{"compound": "Ni(PF3)4 adsorbed on Al-terminated NiAl(100)", "method": "detailed balance with unit sticking on rev-vdW-DF2", "remark": "this method missed its lab check on binding energies; some starts fell apart, so it may be short-lived", "log10(k_des/s⁻¹) at 200 °C": 13.0, "log10(k_des/s⁻¹) at 300 °C": 13.6, "log10(k_des/s⁻¹) at 400 °C": 14.0}